First-principles data

According to PBE0-D3(BJ)/SMD//B3LYP-D4, the aqueous cleavage of the Si-O bond of Si(CH2CH2CF3)(OH)2-OSiH3 (a cluster model of a low-k film or a silane's monolayer) by HF with H3O⁺ (3 further explicit waters, etchant at 1 mol/L, its parts already together, associative path) (remark: this method missed its lab check) has a Gibbs free energy of the reactant complex relative to the separated reactants at 25 °C of 21.1 kJ/mol, a G(TS1) − ΣG(isolated reactants) at 25 °C (Si–F bond formation and 3 H transfers) of 75.3 kJ/mol, a Gibbs free energy of the first intermediate (adduct) relative to the separated reactants at 25 °C of 37.8 kJ/mol, a G(TS2) − G(separated reactants) for H transfer at 25 °C of 59.9 kJ/mol, a G<sub>rel</sub> of intermediate 2 (adduct, 25 °C, reference: reactants at infinite separation) of 54.1 kJ/mol and a Gibbs free energy of the third intermediate (adduct) relative to the separated reactants at 25 °C of 50.8 kJ/mol. According to r2SCAN-D4/SMD//B3LYP-D4, Si–Cl bond scission by OH⁻(aq) in the Si(SiH<sub>3</sub>)<sub>3</sub>–Cl cluster representing a halogen-etched Si surface (no additional explicit waters, 1 M etchant, direct pathway without adduct formation) (remark: this method missed its lab check; with so few waters the separated reactants lie too high, so the etchant seems too reactive) has a Gibbs free energy of the reactant complex relative to the separated reactants at 25 °C of 16.4 kJ/mol and a relative Gibbs energy of the post-reaction complex (25 °C, separated reactants as zero) of -131.2 kJ/mol.